Computed values

PET-OMat-S (machine-learned potential) predicts that trigonal RuSn4 (space group P3121) has a Voigt–Reuss–Hill shear modulus of 30.62 GPa, an E_VRH of 80.66 GPa, an elastic stiffness c11 of 106.2 GPa, an elastic stiffness c12 of 51.08 GPa, an elastic stiffness c13 of 55.36 GPa and an elastic stiffness c33 of 128.6 GPa.